KZn2PuCl8 (R-3)
functional: r2SCAN+rVV10 shifted to the HSE06 gap
long-wavelength limit of the optical refractive index n$_{∞}$: 1.69
high-frequency relative permittivity: 2.85
refractive index at 589 nm: 1.71
long-wavelength birefringence: 0.018
double refraction for 589 nm light: 0.019
reciprocal dispersive power: 52

Cd$_{3}$Zn$_{2}$TeSe$_{4}$ (Imm2, orthorhombic)
functional: r2SCAN+rVV10 shifted to the HSE06 gap
long-wavelength limit of the optical refractive index n$_{∞}$: 2.57
high-frequency relative permittivity: 6.58
refractive index at 589 nm: 2.80
long-wavelength birefringence: 0.045
double refraction for 589 nm light: 0.159
photon energy at which the direct absorption coefficient reaches 1 μm⁻¹: 1.73 eV

MgSb$_{4}$Te$_{7}$ (P$\bar{3}$m1, trigonal)
functional: r2SCAN+rVV10 shifted to the HSE06 gap
long-wavelength limit of the optical refractive index n$_{∞}$: 5.31
high-frequency relative permittivity: 28.2
refractive index at 589 nm: 5.87
long-wavelength birefringence: 0.446
double refraction for 589 nm light: 2.114
photon energy at which the direct absorption coefficient reaches 1 μm⁻¹: 0.69 eV

CsDySiS$_{4}$ (P2$_{1}$2$_{1}$2$_{1}$, orthorhombic)
functional: r2SCAN+rVV10 shifted to the HSE06 gap
long-wavelength limit of the optical refractive index n$_{∞}$: 2.14
high-frequency relative permittivity: 4.58
refractive index at 589 nm: 2.21
long-wavelength birefringence: 0.062
double refraction for 589 nm light: 0.075
reciprocal dispersive power: 22